Computed values

[r²SCAN+rVV10] β-Si3N4(0001) (NH2: 6.0 nm⁻², NH: 6.0 nm⁻²), band of the symmetric N-C stretch of CH3 bonded to N (2 modes per cell) at the reacting site before the step N-Hf(NH2)(NMe2)2* + NH3 → N-Hf(NH2)2(NMe2)* + HNMe2 (earlier: Hf(NMe2)4 binds at N-H and loses NMe2 as HNMe2, then NH3 replaces the grafted group's NMe2 with NH2, releasing HNMe2), 1.5 nm² cell (remark: such values missed their lab check in r2SCAN+rVV10): harmonic frequency ω of the band's lowest-frequency mode = 968 1/cm, highest harmonic frequency in the band = 992 1/cm, harmonic vibrational wavenumber for light polarised along the surface normal = 989 1/cm, harmonic frequency ω as probed by a surface-parallel IR field = 982 1/cm
[r²SCAN+rVV10] α-cristobalite SiO2(101) slab bearing 4.9 single silanols (≡Si-OH) per square nanometer of surface, band of the symmetric C-H stretch of CH3 bonded to N (mixed with the C-H stretch of CH3 bonded to N; 6 modes per cell) at the reacting site after the step Hf-O-H* + Hf(NMe2)4 → Hf-O-Hf(NMe2)3* + HNMe2 (earlier: HfCl4 binds at O-H and loses Cl as HCl, then H2O replaces the grafted group's Cl with OH, releasing HCl (three times)), 1.6 nm² cell (remark: such values missed their lab check in r2SCAN+rVV10; the product may have lower forms): harmonic frequency ω of the band's lowest-frequency mode = 2928 1/cm, highest harmonic frequency in the band = 2942 1/cm
[r²SCAN+rVV10] otherwise hydrogen-saturated 2×1 silicon (001) surface, band of the antisymmetric Ge-H stretch of GeH3 bonded to Ge (2 modes per cell) at the reacting site after the step Ge2H6(g) → Ge2H5* + H* (at the two atoms of one dimer (bare Ge and bare Ge)), 2.4 nm² cell (remark: the product may have lower forms): harmonic frequency ω of the band's lowest-frequency mode = 2146 1/cm, highest harmonic frequency in the band = 2155 1/cm, harmonic vibrational wavenumber for light polarised along the surface normal = 2147 1/cm, harmonic frequency ω as probed by a surface-parallel IR field = 2154 1/cm
[r²SCAN+rVV10] hydroxylated α-Al2O3(0001), with 15.3 bridging OH per nm², band of the rock of CH3 bonded to Si (the 2nd highest in wavenumber of 3 such; 2 modes per cell) at the reacting site before the step O-SiMe3* + AlMe3 → O-AlMe2* + SiMe4 (earlier: SiMe3(NMe2) binds at O-H and loses NMe2 as HNMe2), 1.4 nm² cell (remark: such values missed their lab check in r2SCAN+rVV10): harmonic frequency ω of the band's lowest-frequency mode = 758 1/cm, highest harmonic frequency in the band = 763 1/cm
[r²SCAN+rVV10] adsorbate-free W(110), band of the C-H stretch of CH3 bonded to Si and W (the lower in wavenumber of 2 such; 2 modes per cell) at the reacting site after the step SiMe3(NMe2) → SiMe3* + NMe2*, 1.1 nm² cell (remark: such values missed their lab check in r2SCAN+rVV10; the product may have lower forms): harmonic frequency ω of the band's lowest-frequency mode = 2565 1/cm, highest harmonic frequency in the band = 2586 1/cm
[r²SCAN+rVV10] bare Mo(110), band of the rock of CH3 bonded to Mo and Si (the lower in wavenumber of 2 such; 3 modes per cell) at the reacting site before the step F* + SiMe3* → SiMe3F (earlier: SiMe3F dissociates at its bond to F), 1.1 nm² cell (remark: such values missed their lab check in r2SCAN+rVV10): harmonic frequency ω of the band's lowest-frequency mode = 706 1/cm, highest harmonic frequency in the band = 765 1/cm
[r²SCAN+rVV10] amorphous InGaZnO4 surface with 6.9 OH groups per nm², band of the antisymmetric C-H stretch of CH2 bonded to C and O (3 modes per cell) at the reacting site after the step O-H* + Si(OEt)4 → O-Si(OEt)3* + EtOH, 1.2 nm² cell (remark: such values missed their lab check in r2SCAN+rVV10; one small patch, and a learned potential made the glass; the product may have lower forms): harmonic frequency ω of the band's lowest-frequency mode = 3043 1/cm, highest harmonic frequency in the band = 3057 1/cm
[r²SCAN+rVV10] adsorbate-free Al(111), band of the bend of CH bonded to two C and Ru (the 6th highest in wavenumber of 6 such; 3 modes per cell) at the reacting site after the step RuCp2 → Ru(C5H5)* + C5H5*, 1.1 nm² cell (remark: such values missed their lab check in r2SCAN+rVV10; the product may have lower forms): harmonic frequency ω of the band's lowest-frequency mode = 794 1/cm, highest harmonic frequency in the band = 816 1/cm